HSE06 run on A-lanthanum oxide, N(O)-H(i) associate, charge +1, spin 1/2, on the O site with 6 La at a mean 2.73 Å, about C1 symmetry, nucleus: La with 6 O at 2.27 to 2.69 Å, 1 H at 2.52 Å and 1 N at 2.92 Å, 2.92 Å from the atom with the most spin (remark: this charge is never the stable one; the isotropic part lacks core polarization) finished: isotropic ¹³⁹La hyperfine coupling a = 7.26 MHz, axial ¹³⁹La hyperfine coupling b (A∥ = a + 2b) = 17.0 MHz